Calculated properties

Crystal	Space group	Method	Average distance d_avg from Ga to the 3 nearest atoms [Å]
GaAl3Ag4Zr4	Imm2, no. 44	r²SCAN	2.610
GaBaKO3	C2/m, no. 12	HSE	1.771
GaK4B3C4	Imm2, no. 44	r²SCAN	1.887
Ga3Ti2B	Imm2, no. 44	r²SCAN	2.235